We ran HSE12s+SOC on triclinic C₁₈H₄Cl₄As₄S₄ [P1̄] (under uniaxial strain of -3% in the [001] direction) and found that its theoretical electronic band gap is 1.40 eV. We ran r2SCAN on trigonal Li₁₄Mn₂O₉ [P3̄] (+3% (0001) biaxial strain, out-of-plane dimension fixed) and found that its theoretical electronic band gap is 2.35 eV. When orthorhombic MoGeO₄ [Pmmm] is calculated with SCAN+rVV10, the theoretical electronic band gap is 0.00 eV. We ran r2SCAN+D3(BJ) on monoclinic Mg₂AgGaSeS₃ [Cm] and found that its theoretical electronic band gap is 2.43 eV. When trigonal BaBe₂MgB₂O₆F₂ [P3̄] is calculated with DD-r2SCANH, the theoretical electronic band gap is 10.24 eV. When orthorhombic InGa₂Al₂P₅ [Imm2] is calculated with HSE06, the theoretical electronic band gap is 2.20 eV. We ran r2SCAN on monoclinic BaSrIn₄O₈ [Pm] and found that its theoretical electronic band gap is 2.63 eV. When orthorhombic Lu₄SeS₃ [Cmmm] (fixed Sc₄SeS₃ cell) is calculated with optPBE-vdW, the theoretical electronic band gap is 0.00 eV.